crystal & system & functional & remark & result \\
\hline
a free-standing (001) film of 8 cation layers cut from polar orthorhombic (Pca21) ZrO2 & polar axis c, with 2 × (O replaced by 2 F) on each face per 27 Å² cell, faces named by its polarization as cut & r²SCAN+rVV10 & not checked against measurements; the film left that phase as it relaxed, and what it became depends on the search; the k-mesh can miss a band edge & ionisation potential at the positive polar surface 7.90 eV; E_vac − E_VBM at the negative polar surface 7.89 eV; electron affinity of the positive polar surface 3.47 eV; depth of the conduction band minimum below the vacuum level of the negative polar face 3.47 eV; calculated E_gap (counting any surface states) 4.42 eV \\
a free-standing (-101) film of 8 cation layers cut from monoclinic (P21/c) Hf0.5Zr0.5O2 & Hf and Zr in alternate planes, with 3 × (O replaced by NH) on each face per 35 Å² cell & r²SCAN+rVV10 & the same calculation in HSE06 missed its lab check; sensitive to the arrangement of H; the k-mesh can miss a band edge & IP (bulk VBM, average of both sides) 5.46 eV \\
vacuum-separated HfO2 (-111) slab containing 5 cation layers and constructed from the monoclinic structure (space group P21/c) & under +1.5% biaxial strain, clean surfaces & one-shot HSE06 on r²SCAN+rVV10 orbitals and geometries & not checked against measurements; the k-mesh can miss a band edge & ionisation energy (mean of both faces) 7.53 eV; depth of the conduction band minimum below the vacuum level, averaged over both faces 2.05 eV; calculated E_gap (counting any surface states) 5.48 eV \\